crystal	symmetry	case	experiment	method	remark	electron work function [eV]
Pt6Cu5Sb	-	(001)-oriented film, about 12 Å thick (on the ordered crystal's own axes)	-	HSE06 hybrid DFT	-	5.05
ZrVS4	Pc, No. 7	(0 1 0) surface plane, 12.0 Å film	-	r2SCAN meta-GGA	-	5.47
SrLaGa2	P2_1/m, No. 11	(0 1 0) surface plane, 6.5 Å film	-	HSE12s	-	2.91
Sc4Ir2Si	-	(0001)-oriented film, about 15 Å thick (on the ordered crystal's own axes), with Ti for the outermost Sc	-	MS-B86bl	doubtful	2.98
Ru4Ni	Immm, No. 71	(0 0 1) surface plane, 13.1 Å film	-	SOGGA	-	4.50
HfWTi2O8	-	(100)-oriented film, about 10 Å thick ({100} on the underlying tetragonal axes)	-	GGA-PBEsol	-	4.84
ZrAu	P4/nmm, No. 129	(1 0 0) surface plane, 12.3 Å film	-	r²SCAN+SOC	-	3.52
W4Mo5	I4/mmm	(110) surface, 13.3 Å film	-	r²SCAN+SOC	-	4.69
La6P5S	C2/m, No. 12	(0 1 0) surface plane, 12.6 Å film	-	GGA-PBEsol	-	3.07
Nb5Ru6Pt	Immm, No. 71	(0 0 1) surface plane, 19.0 Å film	-	r²SCAN+SOC	-	4.57
MgZr2In	I4/mmm, No. 139	(1 0 0) surface plane, 8.7 Å film	-	r²SCAN+SOC	-	3.84
MoRh2Zn	P4/mmm, No. 123	(1 1 0) surface plane, 3.9 Å film	-	GGA-PBEsol	-	4.76
SrCa2Mg2Ga2	R-3m, No. 166	(11-20) surface plane, 12.1 Å film	-	r²SCAN+SOC	-	3.38
PtAg	-	(110)-oriented film, about 8 Å thick ({100} on the underlying cubic axes), with Cd for the outermost Ag	-	r2SCAN meta-GGA	doubtful	4.69
Ta4AuC2As	P-6m2, No. 187	(11-20) surface plane, 4.8 Å film	-	HSE06 hybrid DFT	-	4.10
alpha-USi2	-	(1 0 0) surface plane, 7.7 Å film	USi2 (phase not stated): work function 3 eV (thermionic emission)	HSEsol	-	3.85
CaAuIn	Pnma, No. 62	(1 0 0) surface plane, 7.3 Å film	-	WC	-	2.15
Ti3ZnAl2	P4/mmm, No. 123	(1 0 1) surface plane, 10.8 Å film	-	DFT-LDA	-	3.64
AuAg4Sn	Amm2	(110) surface, 7.7 Å film	-	BEEF-vdW	doubtful: the cells may differ in a second way, such as a distortion that only some of them made, so their differences needn't come from the stated change	4.67
Ti5Zn4Al	P4/mmm, No. 123	(1 1 0) surface plane, 7.9 Å film	-	GGA-PBEsol	-	3.98
Ti4InGa	C2/m	(100) surface, 13.5 Å film	-	GGA-PBEsol	-	3.90
LaPtAlSi2	I4mm, No. 107	(1 0 0) surface plane, 10.9 Å film	-	HSE06 hybrid DFT	-	3.83
FeCo2Ni	R3m, No. 160	(11-20) surface plane, 4.9 Å film	-	BLYP	-	3.57
Y6CoCu5	Immm	(001) surface, 21.6 Å film	-	BEEF-vdW	-	3.36
HfAu5	C2/m, No. 12	(1 1 0) surface plane, 14.4 Å film	-	r2SCAN meta-GGA	-	5.00
Ag3Cu7	P4/mmm, No. 123	(1 0 1) surface plane, 5.6 Å film	-	r2SCAN meta-GGA	-	4.37
CaCoGa4	Pmma, No. 51	(0 0 1) surface plane, 6.8 Å film	-	SG4	-	3.08
ZrTaW2C4	P2_1/m, No. 11	(0 1 0) surface plane, 7.8 Å film	-	optB88-vdW	-	4.26
Ir2CoZn	-	(110) film, about 8 Å thick, with Ni for the outermost Co	-	HSE06 hybrid DFT	doubtful	4.93
TiTa4W5	P4/mmm, No. 123	(1 1 0) surface plane, 6.8 Å film	-	r2SCAN meta-GGA	-	4.87
V2CuGa	P2_1/m, No. 11	(0 1 0) surface plane, 9.4 Å film	-	DFT-LDA	-	4.24
Ni3Fe	P4/nmm, No. 129	(1 0 0) surface plane, 6.1 Å film	-	r2SCAN meta-GGA	-	4.31